First-principles data

GGA-PBEsol gives the MoGeSi (100) surface (space group #107) (film 11.4 angstroms in thickness) a surface energy σ of 2.58 J/m².

GGA-PBEsol predicts that RhCu intermetallic (space group #187) (remark: doubtful) has a spin polarisation near the Fermi level of -19.37 % and a highest spin magnetic moment among all atomic sites of 0.322 Bohr magnetons.

HSE06@PBE gives a neutral vacancy on the O sublattice (next to 4 Al) in yttrium aluminum oxide (YAl3O6) (space group #12) (30-atom host supercell) a theoretical largest energy gap near the Fermi level of 4.038 eV and a theoretical E_LUMO − E_HOMO of 4.038 eV.

r²SCAN gives the Ti2ZrCN2 (110) surface (space group #107) (film 4.4 angstroms in thickness) a theoretical bandgap of 0.00 eV.

PBE+D3(BJ) predicts that a two-dimensional structure of ZrMoSe2Te2 (space group #8) (number of layers: 1) has a near-Fermi-level density of states (DOS, window half-width ≈ 0.2 eV) of 0.425 states/eV per atom.

r²SCAN gives the (10-11) surface of Ba2N (space group R-3m) (10.1 Å film) an average nearest-neighbor distance ⟨d_NN⟩ of 2.647 angstrom, a height difference between the highest and lowest nuclei in the film of 8.249 angstrom and a shortest interatomic distance d_min of 2.585 angstrom.

GGA-PBEsol predicts that Mg-site In in magnesium tin arsenide (MgSnAs2) (space group #160) (doped with 14.3% indium) (remark: doubtful) has a near-Fermi-level density of states (DOS, window half-width ≈ 0.4 eV) of 0.133 states/eV per atom.

GGA-PBE gives neutral O in an interstitial position in Ge3N4 (space group #159) (28-atom host supercell) a theoretical largest energy gap near the Fermi level of 2.376 eV and a theoretical E_LUMO − E_HOMO of 2.376 eV.